Simulation summary

Within ωB97X-D3(BJ), IrH3F3 + SiH4 → IrH4F2 + SiH3F (gas-phase ligand exchange) (remark: a species has a lower, rearranged form) is found to have a length of the newly formed Ir–H bond in the first product of 1.64 Å, a Mayer bond order of the new Ir-H bond in the first product of 0.79 and a q_Ir (Hirshfeld, product 1) of 0.41 e.